| compound | symmetry | case | functional | remark | result |
|---|---|---|---|---|---|
| CH3NH2 adsorbed on the Al-terminated θ-CuAl2(001) surface | - | - | RPBE//rev-vdW-DF2 | the same calculation in rev-vdW-DF2 missed its lab check | adsorption energy (negative if bound) -0.64 eV; formation energy (against CH4(g), NH3(g) and H2(g)) 0.52 eV |
| clean Ir(111) surface | - | O atom (in CO; bonded to C; one of 2 alike) of reacted CoCp(CO)2 (split into C5H5Co (on Ir) and 2 × CO (on Ir)), coverage 0.98 × 10¹⁴ cm⁻² | RPBE ΔSCF on r2SCAN+rVV10 geometries | not checked against measurements; other products may be lower | core-level O 1s binding-energy shift (relative to O bonded to C in gaseous CoCp(CO)2, after adding the adsorbate-free surface's work function) -1.34 eV |
| zircon-type HfSiO4 | - | Si on the Hf site (SiHf), charge -2, atom: Si with 4 O at 1.89 to 2.44 Å, part of the defect | r²SCAN | - | Bader charge of Si (ground state) 1.73 e; change in the Bader charge of Si (from the perfect crystal) -1.46 e |
| W(110)/a-Al2O3/W(110) | - | Al atom (bonded to 3 O at 1.76 to 2.05 Å and 2 W at 2.62 to 3.13 Å; 2.3 Å into the amorphous Al2O3 from the electrode's outer plane) in a stack | PBEsol ΔSCF on r2SCAN geometries | atoms' shifts narrowly missed their lab check; one small model of the interface; the stack has a lower, rebuilt form; the oxide's binding energies are probably too high | core-level Al 2p binding energy (from the Fermi level, calibrated to one measured line) 73.99 eV |
| gas-phase TaCl4(NSi2H6) fragmentation yielding TaCl4 and NSi2H6 | - | - | B2GP-PLYP-D3(BJ)//ωB97X-D3(BJ) | not checked against measurements | bond dissociation energy at 0 K 4.23 eV |
| GaEt3 adsorbed on fluorinated monoclinic HfO2(-111), with 18.3 F per nm² | - | associative (non-dissociative) adsorption at 0.76 nm⁻² | RPBE-D3//r2SCAN+rVV10 | not checked against measurements; the surface is metastable, as it has a lower form | adsorption energy (negative if bound) -0.62 eV |
| hydroxyl-terminated alpha-Al2O3 (0001) (15.3 bridging OH per nm²) at a HCl coverage of 1.5 per nm² | - | 1.37 nm^2 surface supercell | r2SCAN+rVV10 | - | mean Bader charge (added H bonded to 1 O) 0.59 e; mean H-O bond length (added H bonded to 1 O) 1.087 Å |
| gaseous MnO(OH)2⁻ | - | quintet, anion of: dihydroxooxomanganese | ωB97X-D3(BJ) | - | Hirshfeld charge on the Mn atom 0.33 e; Hirshfeld charge on the lone O on the central Mn -0.59 e; least positive Hirshfeld charge on one hydroxo ligand -0.39 e; most positive Hirshfeld charge on one hydroxo ligand -0.34 e; Hirshfeld spin population on the Mn atom 3.75; Hirshfeld spin population on the lone O on the central Mn 0.07 |
| Si(100)-(2×1) slab with one OH at the same end of every dimer in a row and one H at the opposite end | - | O atom (bonded to 2 Si of the surface) of reacted MeSO3H (split into CH4O2S (with no bond to the surface) and O (on Si)), coverage 0.85 × 10¹⁴ cm⁻² | r2SCAN on r2SCAN+rVV10 geometries | other products may be lower | Bader charge of O (ground state) -1.63 e; Bader charge of O (with the core hole, counting its charge) -0.96 e; adsorbate's gain of Bader electrons with the core hole (which overstates the charge transfer) 0.29 |
| hydroxylated wurtzite ZnO(10-10), with 3.0 terminal OH, 3.0 bridging OH and 3.0 H2O per nm² | - | surface O atom (bonded to H and Zn; accepting 2 H bonds from O; level with the surface's top heavy atom; one of 4 alike) | PBEsol ΔSCF on r2SCAN+rVV10 geometries | - | core-level O 1s binding energy (from the vacuum level, calibrated to one measured line) 536.18 eV; core-level O 1s binding-energy shift (relative to the substrate's own line) 1.14 eV |
| the first intermediate in the aqueous cleavage of the Si-Si bond of SiH2F-SiH3 (a cluster model of silicon) by HF2⁻ | - | 3 further explicit waters, etchant at 1 mol/L, associative path; at this point: adduct | ωB97M-V/SMD//B3LYP-D4 | - | Si-Si Wiberg bond order (bond to the leaving group) 0.95; intrinsic atomic orbital charge on the central Si 0.94 e; intrinsic atomic orbital charge on the leaving Si 0.31 e |
| MoCl4 on NH-precovered Mo(110) (7.1 NH/nm²) | - | cell cross-section 1.12 nm^2 | rev-vdW-DF2 | the layer rearranges into a higher form than its reference, and a lower one may exist; it may split as it lands; the layer has a lower arrangement that the search missed; the search may have missed a lower arrangement of the layer | shortest bond from adsorbate Mo to surface Mo 2.51 Å; shortest bond from adsorbate Cl to surface Mo 2.54 Å; longest Mo-Cl bond length within the adsorbate 2.58 Å |
| reactant complex of the gas-phase reaction Al(CH3CH(CH3)O)(CH3)2 + Si(OH)2(OSiH3)2 → Al(OSi(OH)(OSiH3)2)(CH3)2 + CH3CH(CH3)OH | - | singlet; second reactant: a molecular model of a geminal silanol; surface modeled: silica | ωB97X-D3(BJ) | - | Al-O distance (bond that the reaction breaks) 1.77 Å; Al-O Mayer bond order (bond that the reaction breaks) 0.88; H-O distance (bond that the reaction breaks) 1.00 Å; H-O Mayer bond order (bond that the reaction breaks) 0.82; Al-O distance (bond that the reaction forms) 3.23 Å; Al-O Mayer bond order (bond that the reaction forms) 0.04 |
| gas-phase reaction CH3OH → CH3 + OH | - | - | PBE0-D3(BJ) | - | reaction enthalpy at 298 K 375.5 kJ/mol; reaction entropy at 298 K and 1 bar 140 J/(mol K) |
| hydroxylated monoclinic ZrO2(-111), with 2.3 terminal OH, 2.3 bridging OH and 2.3 H2O per nm² | - | reaction O-H* + GaMe3 → O-GaMe2* + CH4 (first ligand exchange), periodic surface cell, 1.33 nm² | transition-state theory on r2SCAN+rVV10 | this method missed its lab check on barriers | log10 of the rate of crossing the barrier in s⁻¹ (from the gas at 1 Torr, per free site, 200 °C) 3.8; log10 of the rate of crossing the barrier in s⁻¹ (from the gas at 1 Torr, per free site, 300 °C) 3.1; log10 of the rate of crossing the barrier in s⁻¹ (from the gas at 1 Torr, per free site, 400 °C) 2.6 |
| gas-phase reaction SiCl3N(C(CH3)(NCH3))(CH3) → CH3NC(CH3)NCH2 + SiHCl3 | - | - | ωB97M(2)//PBE0-D3(BJ) | the same calculation in ωB97M-V missed its lab check on main-group barriers | activation enthalpy at 298 K (one step) 256.7 kJ/mol |
| GeSi3 | P-4m2 | Bi on Si's site, an ordered alloy, on the 2g site with 2 Si + 2 Ge neighbours at a mean 2.38 Å | r²SCAN | may be far off, from a poor partition | Bader charge of the Bi atom (defect charge +1) -0.07 e |
| gas-phase reaction MoO2Cl2 + C6H5OH → MoO2(OC6H5)Cl + HCl | - | second reactant: a molecular model of a phenolic hydroxyl; surface modeled: an oxidised carbon mask, or a resist | transition-state theory with Eckart tunneling on ωB97M-V//ωB97X-D3(BJ) | not checked against measurements | log10 of the reaction probability per collision (100 °C, high-pressure limit) -11.6; log10 of the reaction probability per collision (200 °C, high-pressure limit) -10.5; log10 of the reaction probability per collision (300 °C, high-pressure limit) -9.7; log10 of the reaction probability per collision (400 °C, high-pressure limit) -9.2 |
| initially clean anatase TiO2(101) after adsorption of 3.4 HCl/nm² | - | removal of one surface atom as H2O(g), 1.16 nm^2 surface supercell | r2SCAN+rVV10 | not checked against measurements; an upper bound | removal energy (at the easiest site found, with any ligands taken from the surface) 1.49 eV |
| Cu | Fm-3m | Ta-C pair (Ta on Cu's site and interstitial C), 108-site supercell, 4.10 Å apart, sharing 1 host neighbour, C beside 6 Cu | r²SCAN | not checked against measurements | binding energy (positive if they attract) 0.002 eV |
| amorphous SiO2 surface carrying 4.1 × 10¹⁴ OH/cm² | - | band of the antisymmetric Si-O stretch of O bonded to two Si (mixed with the rock of CH3 bonded to N; one mode per cell) at the reacting site after the step O-H* + SiMe3(NMe2) → O-SiMe2(NMe2)* + CH4, supercell cross-section 1.5 nm² | GGA-PBEsol | not checked against measurements; one small patch, and a learned potential made the glass; the product may have lower forms | infrared intensity (per cell, field normal to the surface) 210 km/mol |
| gas-phase silylation Ti(N(CH3)2)3Cp + Si2H6 → Ti(N(CH3)2)2(SiH3)Cp + SiH3N(CH3)2 | - | - | ωB97X-D3(BJ) | - | activation entropy at 298 K and 1 bar (from separated reactants, singlet path) -243.8 J/(mol K); zero-point contribution to the activation enthalpy (from separated reactants, singlet path) 22.5 kJ/mol |
| Cu at the (11-24)[1-100] symmetric tilt grain boundary in hcp Ru | - | GB solute coverage = 1.55 atoms nm⁻² | RPBE | the same calculation in r2SCAN missed its lab check | segregation energy from its most stable site in bulk Ru (negative if bound) (most stable site) -0.60 eV |
| a-InGaZnO4 (cooling rate 270 K/ps) | - | O atom (bonded to 2 Ga and 1 Zn; 2.74 Å from the defect) at an O vacancy holding one H (charge -1; as H on metal; the missing O was bonded to 1 In, 1 Ga and 1 Zn; nearest metals Zn at 1.5 Å, Ga at 2.0 Å, In at 2.8 Å, In at 3.2 Å and Ga at 3.3 Å) | LAK on r2SCAN geometries | such values missed their lab check; a learned potential made the glass; it may ionize in a larger cell; metals trap two of the electrons, and in HSE06 such forms are almost never as stable as charge +1 | quadrupole coupling C_Q of ¹⁷O 5.68 MHz |
| HF attack on the germanium model cluster GeHF2-GeH3 with Ge–Ge bond rupture in aqueous solution | - | associative pathway, 3 additional explicit waters, etchant concentration 1 mol/L | PBE0-D3(BJ)/SMD//B3LYP-D4 | this method missed its lab check; the change with temperature is unreliable; the vibrations don't confirm a saddle; ωB97M-V's barriers for Ge and SiGe are far above those from measured etch rates | log10 of the Eyring rate per bond in s⁻¹ (80 °C, 1 mol/L of etchant) -12.4 |
| neutral aqueous hydrolysis of Sc(OH)2(H2O)–NHSc(OH)2(H2O) (a cluster mimicking ScN) at the Sc–N bond | - | hydrolysis in pure H₂O, 3 explicit waters in addition to the reactants | ωB97M-V/C-PCM//B3LYP-D4 | this method missed its lab check; includes the metal's uptake of water; the metal may hold too few waters; forms with a further bridge, which can be much lower, were left out | Gibbs energy of the reactant complex relative to the separated reactants (25 °C) -89.3 kJ/mol; Gibbs energy of the transition state relative to the separated reactants (Sc-N breaks and H transfer, 25 °C) -30.2 kJ/mol; Gibbs energy of the product complex relative to the separated reactants (25 °C) -123.5 kJ/mol |
| adsorbed CH3CH2CH2CH2 on Si-terminated NbSi2(10-12) | - | - | r2SCAN+rVV10//rev-vdW-DF2 | the same calculation in rev-vdW-DF2 missed its lab check | formation energy (against CH4(g) and H2(g)) 1.84 eV |
| gas-phase reaction SiMe2(NMe2)2 + H2O → SiMe2(NMe2)(OH) + HNMe2 | - | - | PBE0-D3(BJ) | - | magnitude of the transition state's imaginary frequency 575 cm-1; O-H distance in the transition state (breaking bond) 1.344 Å; Si-N distance in the transition state (breaking bond) 1.908 Å; N-H distance in the transition state (forming bond) 1.151 Å; Si-O distance in the transition state (forming bond) 2.214 Å |
| CH3CH2C(O)CCHCHC* → CH3CH2CO* + CCHCHC* on Co(0001) | - | - | rev-vdW-DF2 | this method missed its lab check | activation barrier from the adsorbed reactant 0.52 eV |
| (0001) surface of β-Si3N4 terminated by OH (6.0 nm⁻²) and NH (6.0 nm⁻²) | - | etch step (*N)SiF3 + H2O(g) → *NH + SiF3(OH)(g) (H2O breaking the last Si-N back bond; once the site has reacted with 2 HF), supercell cross-section 1.50 nm² | rev-vdW-DF2//r2SCAN+rVV10 | r2SCAN+rVV10 missed its lab check on barriers; the surface is metastable, as it has a lower form | activation barrier (from the adsorbed state) 1.41 eV; transition-state energy (relative to the separated reactants) 0.84 eV; reverse barrier (from the adsorbed products) 1.92 eV |
| hcp Ca | - | - | r²SCAN | not checked against measurements | ballistic conductance per area (across the (0001) plane) 0.488 ×10¹⁵ S/m²; ballistic conductance per area (across the (10-10) plane) 0.424 ×10¹⁵ S/m²; ballistic conductance per area (across the (11-20) plane) 0.428 ×10¹⁵ S/m²; ballistic conductance per area (across the (10-11) plane) 0.455 ×10¹⁵ S/m²; ballistic conductance per area (mean over all planes) 0.457 ×10¹⁵ S/m² |
| pristine Cu2O(111) | - | ordered monolayer of the thiol C12H26S (R-SH → RS* + H*, R = dodecyl, H* on a surface anion) | optB88-vdW on rev-vdW-DF2 geometries | this kind of calculation missed its lab check; a non-stoichiometric surface may be more stable; at one density or more, the molecules pull a cation off the surface, and may etch it; at one density or more, includes a rearrangement of the surface | packing density with the lowest energy per molecule (out of 3.23 and 4.84) 4.84 molecules/nm² |